## gaseous AsH2(NH2), name: aminoarsine
ωB97X-D3(BJ) results
zero-point vibrational energy (ZPVE): 1.149 eV
lowest harmonic vibrational wavenumber: 289 cm^-1
highest vibrational frequency in the harmonic approximation: 3667 cm^-1